First-principles data

Task: estimate the HSE06 ΔSCF on r2SCAN+rVV10 geometries result for a surface Al atom (bonded to 3 O, and to Cl of the adsorbate; 0.4 Å above the adsorbate-free surface's top heavy atom) beside intact adsorbed AlMe2Cl on clean α-Al<sub>2</sub>O<sub>3</sub>(0001) slab (surface coverage 0.73 nm⁻²) (remark: its lab check passed, but had no case like this; its calibration, in a metal, may not carry over).
Answer: Al 2p3/2 core ionization energy (relative to the vacuum level of the surface with no adsorbate, calibrated using one experimental peak) 79.01 eV

Q: What does RPBE ΔSCF on r2SCAN+rVV10 geometries give for a surface Al atom (bonded to 6 Ru and 3 Al, and to C and Ru of the adsorbate; level with the adsorbate-free surface's top heavy atom) beside intact adsorbed tricarbonyl(1,3-cyclohexadiene)ruthenium on bare RuAl(110) surface (surface coverage 1.00 nm⁻²) (remark: its lab check passed, but had no case like this; its calibration, in a metal, may not carry over)?
A: The Al 2p3/2 XPS peak position on a Fermi-referenced binding-energy scale calibrated with one measured line is 72.13 eV.

Task: estimate the PBEsol ΔSCF on r2SCAN+rVV10 geometries result for a surface Al atom (bonded to 6 Ni and 2 Al, and to O of the adsorbate; 0.2 Å above the adsorbate-free surface's top heavy atom; one of 2 alike) beside intact adsorbed Ti(OMe)4 on bare NiAl(110) (coverage 1.08 per nm²) (remark: its lab check passed, but had no case like this; its calibration, in a metal, may not carry over).
Answer: Al 2p3/2 XPS peak position on a Fermi-referenced binding-energy scale calibrated with one measured line 72.88 eV

Q: What does r2SCAN ΔSCF on r2SCAN+rVV10 geometries give for an Al atom (bonded to 3 N, and to Si of the surface) of intact adsorbed Al(NMe2)3 on clean Si(100)-p(2×2) with buckled dimers (surface coverage 0.85 nm⁻²) (remark: its lab check passed, but had no case like this; its calibration, in a metal, may not carry over)?
A: The Al 2p3/2 core ionization energy (relative to the vacuum level of the surface with no adsorbate, calibrated using one experimental peak) is 79.07 eV.

Task: estimate the HSE06 ΔSCF on r2SCAN+rVV10 geometries result for an Al atom (bonded to C and 2 Cl, and to O of the surface) of intact adsorbed AlMeCl2 on silanol-terminated SiO<sub>2</sub> (α-cristobalite, (101) face) with 4.9 single ≡Si–OH sites per nm² (surface coverage 0.61 nm⁻²) (remark: its lab check passed, but had no case like this; its calibration, in a metal, may not carry over).
Answer: Al 2p3/2 core ionization energy (relative to the vacuum level of the surface with no adsorbate, calibrated using one experimental peak) 80.19 eV

Q: What does PBEsol ΔSCF on r2SCAN+rVV10 geometries give for a surface Al atom (bonded to 9 Al, and to Mo of the adsorbate; 0.1 Å below the adsorbate-free surface's top heavy atom) beside the adsorbed product of the step MoO2Cl2 → MoO2Cl* + Cl* on clean Al(111) (surface coverage 0.91 nm⁻²) (remark: its lab check passed, but had no case like this; not fully relaxed in its magnetic state; the product may have lower forms)?
A: The Al 2p3/2 XPS peak position on a Fermi-referenced binding-energy scale calibrated with one measured line is 72.39 eV and the E<sub>B</sub>(Al 2p3/2) − E<sub>B</sub>(substrate Al 2p3/2) is -0.25 eV.